Simulation summary

aqueous half-reaction [RuO2F2(OH)]⁻ + H2O + 2 H⁺ + 2 e⁻ ⇌ [RuF2(OH)3(H2O)]⁻; r2SCAN-D4/SMD//B3LYP-D4 with 12 explicit outer waters (remark: the method's mean absolute error on like measurements is 0.30 V); E°_red (vs. SHE) 0.90 V
aqueous half-reaction [VO(OH)3] + H2O + H⁺ + e⁻ ⇌ [VO(OH)2(H2O)2]; LC-ωPBE-D3(BJ)/SMD//B3LYP-D4 with no outer waters (remark: the same calculation in ωB97M-V/SMD missed its lab check; the method's mean absolute error on like measurements is 0.44 V); E°_red (vs. SHE) 0.48 V
the aqueous half-reaction [Ce(OH)3(H2O)4]⁺ + e⁻ ⇌ [Ce(OH)3(H2O)3] + H2O; LC-ωPBE-D3(BJ)/SMD//B3LYP-D4 with no outer waters and a literature proton hydration energy (remark: the same calculation in ωB97M-V/SMD missed its lab check; the method's mean absolute error on like measurements is 0.44 V); E°_red (vs. SHE) 0.86 V
the aqueous half-reaction [Co(H2O2)(O2)(H2O)4]⁺ + e⁻ ⇌ [Co(HO2)2(H2O)3] + H2O, ligand, in any protonation state: peroxide; PBE0-D3(BJ)/SMD//B3LYP-D4 with no outer waters and a literature proton hydration energy (remark: the same calculation in ωB97M-V/SMD missed its lab check; the method's mean absolute error on like measurements is 0.38 V; a ligand is largely a radical, so the oxidation state is only formal); E°_red (vs. SHE) 0.39 V
aqueous half-reaction [MoOF5]⁻ + e⁻ ⇌ [MoOF5]²⁻; ωB97M-V/SMD//B3LYP-D4 with no outer waters and a literature proton hydration energy (remark: this method missed its lab check; the method's mean absolute error on like measurements is 0.49 V); E°_red (vs. SHE) 0.87 V
aqueous half-reaction [VOF2(OH)(H2O)2] + e⁻ ⇌ [VOF2(OH)(H2O)]⁻ + H2O; LC-ωPBE-D3(BJ)/SMD//B3LYP-D4 with no outer waters and a literature proton hydration energy (remark: the same calculation in ωB97M-V/SMD missed its lab check; the method's mean absolute error on like measurements is 0.44 V); E°_red (vs. SHE) 0.89 V
the aqueous half-reaction [AsO(OH)3] + 2 e⁻ ⇌ [AsO2(OH)]²⁻ + H2O; PBE0-D3(BJ)/SMD//B3LYP-D4 with no outer waters and a literature proton hydration energy (remark: the same calculation in ωB97M-V/SMD missed its lab check; the method's mean absolute error on like measurements is 0.38 V); E°_red (vs. SHE) -0.56 V
aqueous half-reaction [CrF2(H2O)4]⁺ + e⁻ ⇌ [CrF2(H2O)3] + H2O; PBE0-D3(BJ)/SMD//B3LYP-D4 with 12 explicit outer waters (remark: the method's mean absolute error on like measurements is 0.19 V); E°_red (vs. SHE) -0.47 V
aqueous half-reaction [FeCl(H2O)5]²⁺ + e⁻ ⇌ [FeCl(H2O)5]⁺; LC-ωPBE-D3(BJ)/SMD//B3LYP-D4 with no outer waters and a literature proton hydration energy (remark: the same calculation in ωB97M-V/SMD missed its lab check; the method's mean absolute error on like measurements is 0.44 V); E°_red (vs. SHE) 1.53 V
aqueous half-reaction [MoO2F2(H2O)2] + H⁺ + e⁻ ⇌ [MoOF2(OH)(H2O)2]; r2SCAN-D4/SMD//B3LYP-D4 with no outer waters (remark: the same calculation in ωB97M-V/SMD missed its lab check; the method's mean absolute error on like measurements is 0.26 V; a structure keeps a stray imaginary mode); E°_red (vs. SHE) -0.28 V
aqueous half-reaction [Ce(C2H4O2)(OH)(H2O)7]³⁺ + e⁻ ⇌ [Ce(C2H3O2)(H2O)7]²⁺ + H2O, ligand, in any protonation state: acetate; ωB97M-V/SMD//B3LYP-D4 with 12 explicit outer waters (remark: the method's mean absolute error on like measurements is 0.19 V); E°_red (vs. SHE) 1.96 V
half-reaction [Fe(OH)2(H2O)4]⁺(aq) + H⁺(aq) + e⁻ → [Fe(OH)(H2O)5]⁺(aq); ωB97M-V/SMD//B3LYP-D4 with no outer waters (remark: this method missed its lab check; the method's mean absolute error on like measurements is 0.49 V); E°_red (vs. SHE) 1.05 V